Calculated properties

r2SCAN + Boltzmann transport with a constant mean free path gives NaPd3H2 [Cmmm] (r2SCAN structure, axes c < a < b) (remark: this method missed its lab check; the mean Hall coefficient's sign depends on the scattering that is assumed; the bands' parts of the mean Hall coefficient nearly cancel, so unequal scattering could change even its sign; so anisotropic that a polycrystal's value can lie far from the mean) an ordinary Hall coefficient R_0 at 295 K in a weak field parallel to a (negative for electron-like carriers) of 0.179 ×10⁻¹⁰ m³/C, an ordinary R_H (B ∥ b, B → 0, 295 K) of 0.352 ×10⁻¹⁰ m³/C, a 295 K low-field ordinary Hall coefficient (B along c, electrons negative, holes positive) of 0.179 ×10⁻¹⁰ m³/C and an orientationally averaged weak-field ordinary Hall coefficient at 295 K of 0.237 ×10⁻¹⁰ m³/C.
DLPNO-CCSD(T)/CBS//B3LYP-D4 plus ωB97M-V/SMD solvation gives hydrolysis of the Si–O bond in the SiO2 cluster model Si(OH)3-OSiH3 by H2O in aqueous solution (associative mechanism in pure water, 2 extra explicit H2O, alternative to the lowest-energy path found) (remark: this method missed its lab check) an activation free energy at 25 °C (largest rise from the reactants or any earlier minimum) of 109.0 kJ/mol.
PBE0-D3(BJ) on r2SCAN+rVV10 geometries gives the reaction Si-O + NH3 → Si-NH2 + H-O of one molecule with one Si-O bond in H-free a-SiO_xC_y with 9 at.% C (cell composition Si42C10O64) (single typical site: bond length 1.61 Å, Si under attack with 4 O neighbors, departing O with 2 Si neighbors and a bond angle of 129°) (remark: not checked against measurements; the glass is a bond-switching model) an E(pre-reaction complex) − E(empty glass) − E(free molecule) of -0.43 eV.
DFT (PBEsol) gives interstitial B at the Σ7 (321)[-111] symmetric tilt grain boundary in bcc W (one B atom per 0.38 nm² of boundary, pulled along its normal at 0 K with the lateral lattice held, 60-site bicrystal 5.5 Å across at its narrowest with boundaries 13 Å apart, strain counted from the clean bicrystal's length, tension positive) (remark: not fully relaxed) a tensile stress at 16.5% strain of 25.2 GPa and a tensile stress at 18% strain of 25.8 GPa.
B2GP-PLYP-D3(BJ)//ωB97X-D3(BJ) gives gaseous C2F5CH=CH2 (name: 3,3,4,4,4-pentafluoro-1-butene) (remark: not checked against measurements; the ion is at best metastable) a vertical detachment energy of the anion (strongly elongated geometry) of 1.99 eV.
HSE06 hybrid DFT gives V_O in a-Ga-Zn-O (Ga:Zn = 1:2) (model 4 (156 atoms/cell), Fermi level at E_C, reservoir ½O2) (remark: a learned potential made the glass; not checked against measurements) an E_f + E_m (lowest formation energy, long-range migration barrier), q = +2 of 4.82 eV.
LAK with a full core hole on r2SCAN geometries gives an O atom (neighbours Ga at 1.86 Å (which has 4 O), Ga at 1.86 Å (4 O), In at 2.11 Å (5 O)) in low-density non-crystalline InGaZnO4 (mass density 5.24 g/cm³) (quenched sample no. 1, free of defects, convolved with a 1 eV broadening function, energies calibrated on the observed peak of ZnO) (remark: not checked against measurements; a learned potential made the glass) a X-ray absorption cross-section σ at O K-edge peak 1 of 2 of 0.88 Mb and an O K-edge XAS intensity at the top of peak 2 of 2 (as a cross section) of 1.11 Mb.
transition-state theory on optB88-vdW//r2SCAN+rVV10 gives the reaction [C5H7O2]* + Ru(tmm)(CO)3 → [C5H7O2]Ru(tmm)(CO)2* + CO (Ru(tmm)(CO)3 = tricarbonyl(trimethylenemethane)ruthenium) at a full inhibitor layer of acetylacetone (enol) (bound by Hacac + OH* → C5H7O2* + H2O; 3.1 per nm²) on amorphous Ta2O5 surface bearing 4.7 OH groups per nm² (1.27 nm² surface unit cell, gas-phase pressure of 10 Pa) (remark: not checked against measurements; an unconfirmed saddle; one patch of a glass that a learned potential made; the slab has a lower form; with estimated vibrations) a log10 of the rate constant from the adsorbed state in s⁻¹ at 250 °C of -7.7.
harmonic transition-state theory on rev-vdW-DF2 gives the reaction Mo(acac)* + O* → Mo* + CH3C(O)2CHC(CH3)O* on Mo(110) (acac: acetylacetonate) (remark: this method missed its lab check on barriers; only an estimate, as no saddle converged) a log₁₀(k_1/s⁻¹), forward step, per site with θ = 1 for each adsorbed reactant, T = 200 °C of -2.0, a log₁₀(k_1/s⁻¹), forward step, per site with θ = 1 for each adsorbed reactant, T = 300 °C of 0.5, a log₁₀(k_1/s⁻¹), forward step, per site with θ = 1 for each adsorbed reactant, T = 400 °C of 2.3 and a log10 of the reverse rate coefficient in s⁻¹ per surface site at 300 °C, for unit coverages of the reacting species of 11.5.
r2SCAN meta-GGA predicts that a Zn atom (bonded to 4 O; 3.06 Å from the defect) at an O vacancy (charge 0; the missing O was bonded to 1 Ga and 3 Zn; nearest metals Zn at 1.5 Å, Zn at 1.6 Å, Zn at 1.9 Å, Ga at 2.6 Å and Zn at 3.1 Å) in amorphous phase of In-Ga-Zn-O with 1:3:6 cation stoichiometry (remark: not checked against measurements; a learned potential made the glass; includes a lasting rearrangement of the glass; with the core hole its sign may differ) has a Zn 1s BE shift (initial state only) vs. mean Zn BE of the defect-free film of 0.16 eV and an initial-state Zn 1s core-level shift (CLS) from the same atom's binding energy in the pristine structure of 0.25 eV.
transition-state theory on rev-vdW-DF2//r2SCAN+rVV10 predicts that the reaction C6H6N* + H2 → aniline + H* at a full inhibitor layer of aniline (bound by aniline + OH* → C6H6N* + H2O; 3.6 per nm²) on w-CoO(0001) with a bridging OH density of 5.7 × 10¹⁴ cm⁻² (Co native oxide model) (1.40 nm² surface unit cell, gas-phase pressure of 10 Pa) (remark: r2SCAN+rVV10 missed its lab check on layers' densities and losses; includes a rearrangement of the surface; the reference surface relaxed to a lower form; the surface rearranged as it relaxed; this method nearly closes the oxide's gap) has an Arrhenius activation energy referenced to the adsorbed state at 250 °C of 0.55 eV and a log10 of the rate constant from the adsorbed state in s⁻¹ at 250 °C of 5.8.
LAK on r2SCAN geometries gives a Zn atom (bonded to 3 O and 1 H; to 4 O without the defect; 1.74 Å from the defect) at an O vacancy holding two H (charge 0; as two H on metals; the missing O was bonded to 1 In, 1 Ga and 2 Zn; nearest metals Ga at 1.9 Å, Zn at 2.1 Å, Zn at 2.1 Å, In at 2.4 Å and Zn at 3.3 Å) in amorphous In-Ga-Zn oxide (In:Ga:Zn = 2:1:3) (remark: such values missed their lab check; a learned potential made the glass) a ⁶⁷Zn quadrupole coupling C_Q (eQV_zz/h) of 21.2 MHz.
HSE06 ΔSCF on r2SCAN+rVV10 geometries gives an O atom (bonded to C and Si, and to Si of the surface) of intact adsorbed SiMe3(OMe) on dried amorphous SiO2 substrate with exposed, strained silicon sites and 1.4 × 10¹⁴ free OH groups per cm² (θ = 0.69 nm⁻²) (remark: not checked against measurements; one small patch, and a learned potential made the glass; the surface is metastable, as it has a lower form) a core-level O 1s binding-energy shift (relative to O bonded to C and Si in gaseous SiMe3(OMe)) of 2.50 eV.
transition-state theory on r2SCAN+rVV10 predicts that the reaction Si-O + H2 → Si-H + H-O of one molecule with one Si-O bond in PSG with a cation fraction P/(P + Si) of 1/9 (model Si32P4O74) (single site chosen for a low-energy product: bond length 1.63 Å, Si under attack with 4 O neighbors, departing O with 2 Si neighbors and a bond angle of 156°) (remark: not checked against measurements; the glass is a bond-switching model; may be several orders of magnitude too high; no tunnelling or back reaction) has a log10(k/s⁻¹) at 25 °C, with the molecule already next to the bond of -25.8 and a reaction rate per bond at 25 °C in equilibrium with a gas reservoir at 1 bar (log10 of the value in s⁻¹) of -37.2.
r2SCAN meta-GGA predicts that F incorporated on the O sublattice (F_{O}) in rutile GeO2 (net charge +1 e) has a distance between F and its 2 nearest Ge neighbours of 2.02 Å, a F–Ge stretching force constant for the 2 nearest Ge neighbors of 0.8 eV/Å², a distance between F and its 3rd closest Ge neighbor of 2.07 Å, a F–Ge bond-stretching force constant k (3rd closest Ge atom) of -0.8 eV/Å², a nearest-neighbor F–O distance of 2.41 Å and a k_stretch(F–O) for the nearest O of 5.8 eV/Å².
RPBE//rev-vdW-DF2 predicts that the reaction CNH2* → CNH* + H* on Ni/Si-terminated NiSi(010) (axes b < a < c) (remark: not checked against measurements) has a reaction energy for separately adsorbed reactants and products of 0.16 eV.
transition-state theory on ωB97M-V//r2SCAN+rVV10 gives the reaction BuPO3H2 → O2P(OH)Bu* + H* (by O-H scission; BuPO3H2 = butylphosphonic acid) on amorphous Al2O3 with 7.2 OH per nm² (1.11 nm² cell, gas at 10 Pa) (remark: r2SCAN+rVV10 missed its lab check on sticking probabilities; one patch of a glass that a learned potential made; other bonds change too; the slab has a lower form; with estimated vibrations) a log10 of the rate constant from the adsorbed state in s⁻¹ at 250 °C of 7.6.
DFT-LDA gives a parallel bilayer of MoS2 sliding from AbA BcB to AbA CaC stacking (at +4% biaxial strain, sites lettered from the bottom, anions in capitals) (remark: not checked against measurements; the LDA lacks long-range dispersion) an interlayer binding energy per unit area of 13.61 meV Å⁻².
B2GP-PLYP-D3(BJ)//ωB97X-D3(BJ) gives the gas-phase dissociative ionization e⁻ + ZnCpCl → ZnCp + Cl⁺ + 2 e⁻ (remark: not checked against measurements) a thermochemical threshold E_th(0 K) of 17.18 eV.
r2SCAN + Landauer transport gives the hcp Ru(0001) / 2 atomic planes of hcp Ti(0001) / hcp Ru(0001) junction (layers given from bottom to top, coincidence supercell of 16:13:16 surface cells, strain ≤ 1.5%, close-packed directions rotated by 14° then 14° from one crystal to the next) (remark: this method missed its lab check on sharp joins of pure metals; an idealized interface; a layer is distorted or partly rebuilt) a RA of 1.07 fΩ m², an average reflection probability R of 64.2 % and an area-normalized Landauer conductance of 0.6022 ×10¹⁵ S/m².
RPBE//PBE0-D3(BJ) predicts that the gas-phase reaction AlCl2F → AlCl2 + F (remark: not checked against measurements) has a reaction enthalpy Δ_rH at T = 298 K of 603.5 kJ/mol.
optB88-vdW//rev-vdW-DF2 gives an adlayer of NH on Al/Rh-terminated RhAl(110) (1.01 nm² cell) (remark: not checked against measurements; the surface itself rearranges) an adlayer formation energy per adsorbate at 8.9/nm², with gaseous NH3 and H2 as reference states of -0.17 eV, an adlayer formation energy per adsorbate at 9.9/nm², with gaseous NH3 and H2 as reference states of -0.10 eV, an adlayer formation energy per adsorbate at 11.9/nm², with gaseous NH3 and H2 as reference states of 0.10 eV and an adlayer formation energy per adsorbate at 12.9/nm², with gaseous NH3 and H2 as reference states of 0.23 eV.
r2SCAN+rVV10 gives trimethyl(pyrrolidino)silane adsorbed on bare RuO2(110) (coverage 0.85 per nm², reacted: its Si on 1 O, rearranged, and in the adsorbate 1 Si-C bond opened and 1 C-N bond formed) (remark: this method missed its lab check; the slab's magnetism is unchecked; the slab's magnetism is probably much exaggerated; other products may be lower) an energy of reactive adsorption from the gas phase, negative for exothermic adsorption of -2.90 eV.
DD-PBE0 predicts that nitrogen substituting for oxygen in amorphous indium gallium zinc oxide (In:Ga:Zn = 1:4:1) (averaged over sites, E_F = CBM, ½N2 and ½O2 references) (remark: a learned potential made the glass; not checked against measurements, and a related check on crystals missed) has a formation energy in charge state +1 of 6.23 eV and a formation energy in charge state -1 of 3.13 eV.
B3LYP-D4/C-PCM predicts that the intermediate in the aqueous cleavage of the Ge-H bond of GeH(GeH3)2-H (a cluster model of germanium) by OH⁻ (4 further explicit waters, etchant at 1 mol/L, direct path with no adduct; at this point: with the bond broken and a new group on the center) has a Ge–H distance to the leaving group of 3.504 Å, a Ge-O bond length (entering group) of 1.833 Å and an angle between the newly bound group and the leaving group at the reaction center of 42 °.
transition-state theory on rev-vdW-DF2//r2SCAN+rVV10 gives the reaction AlMe3 → AlMe2* + Me* (AlMe3 = trimethylaluminium) at a full inhibitor layer of butanethiol (bound by BuSH → C4H9S* + ½ H2; 5.7 per nm²) on bare Ru(0001) (1.57 nm² cell, gas at 10 Pa) (remark: not checked against measurements; from a constrained structure, not a true saddle; the inhibitors move aside, over an unknown barrier; the top may be a constrained point on the way into the layer; with estimated vibrations) an Arrhenius activation energy referenced to the adsorbed state at 250 °C of 1.98 eV, a log10 of the rate constant from the adsorbed state in s⁻¹ at 250 °C of -8.2, a log10(k_−1/s⁻¹) for the reverse step at 250 °C of 0.8 and a log10 of the site-normalized forward reaction rate in s⁻¹ at 250 °C, treating the reaction as irreversible of -17.3.
r2SCAN on r2SCAN+rVV10 geometries predicts that a C atom (in C3H9Si; bonded to 3 H and Si; one of 3 alike) of reacted SiMe3Cl (split into C3H9Si (on O) and Cl (on Ir)) on Ir(111), with a quarter layer of O in fcc hollows (2×2) (coverage 0.98 per nm²) (remark: other products may be lower) has a Bader charge on C in the ground state of -0.77 e, a q_Bader(C) with the core hole (hole charge included) of -1.42 e, a Bader electron gain ΔN of the adsorbate in response to core ionization (overestimates the transferred charge) of 0.31 and a range of initial-state C 1s core-level shifts among like atoms (max − min) of 0.06 eV.
HSE06 hybrid DFT gives a vacant Si site near the boundary between HfO2 and a Si(001) substrate (0.3 Å into the Si from interface 1, the upper (001) face of Si against HfO2, at a site bonded to 2 O + 2 Si) (remark: one site in one model) a net spin moment, q = -3 of 1 μ_B, a smallest O-O interatomic distance across the vacant site (charge state -3) of 2.66 Å and a maximum on-site spin moment from Hirshfeld partitioning, on Si, charge state -3 of 0.29 μ_B.
r2SCAN+rVV10 predicts that the reaction Hf-O + CH3OH → Hf-OCH3 + H-O of one molecule with one Hf-O bond in vitreous HfO2 (one typical site: 2.12 Å bond, attacked Hf with 6 O neighbors, leaving O with 4 Hf neighbors, angles to the bond 89°, 102° and 137°) (remark: a learned potential made the glass; other bonds change too; the molecule falls apart with no barrier) has a reaction-energy zero-point correction ΔZPE (free gas and pristine glass as reference) of 0.20 eV.
transition-state theory on RPBE//r2SCAN+rVV10 predicts that the reaction AsH3(g) + CH3* → AsH2* + CH4(g) (exchange with a surface group; the molecule's H atom bonds to the surface group's C atom, and the rest of the molecule stays on the surface) at a surface Ga atom on otherwise clean GaAs(001)-c(4×4)α (a neighbouring As bears H, the dimer is the middle one of its block, 1.28 nm² cell) (remark: not checked against measurements) has a log rate (base 10, s⁻¹ per free site) with the gas at 1 Torr as the initial state, at 400 °C of -8.6, a log rate (base 10, s⁻¹ per free site) with the gas at 1 Torr as the initial state, at 550 °C of -6.6 and a log rate (base 10, s⁻¹ per free site) with the gas at 1 Torr as the initial state, at 700 °C of -5.2.
scalar-relativistic LDA predicts that an isolated pair of neutral S and Ru atoms (lowest electronic state found, classical scattering by the repulsive part of the potential, by centre-of-mass energy) (remark: not checked against measurements) has an elastic momentum-transfer cross section Q_m at 100 eV of 3.59 Å², an elastic momentum-transfer cross section Q_m at 300 eV of 2.30 Å², an elastic momentum-transfer cross section Q_m at 1000 eV of 1.20 Å² and an elastic momentum-transfer cross section Q_m at 3000 eV of 0.579 Å².
PBEsol + Boltzmann transport with a constant relaxation time gives BaCd11 [I4_1/amd, #141] (geometry optimized at the r²SCAN level) (remark: the same calculation in r2SCAN missed its lab check on Hall coefficients for a constant mean free path; the mean Hall coefficient's sign depends on the scattering that is assumed) an ordinary Hall coefficient R_0 at 295 K in a weak field parallel to a (negative for electron-like carriers) of -1.39 ×10⁻¹⁰ m³/C, a 295 K low-field ordinary Hall coefficient (B along c, electrons negative, holes positive) of -4.43 ×10⁻¹⁰ m³/C and an orientationally averaged weak-field ordinary Hall coefficient at 295 K of -2.40 ×10⁻¹⁰ m³/C.